Calculated properties

zinc aluminum selenide in I-4, (100)-oriented surface, outermost layer half a plane of Se, subsurface ZnAl2; DFT-r2SCAN; E_SS − E_V (filled surface states) 1.01 eV; mean in-plane tensile surface stress 0.0 N/m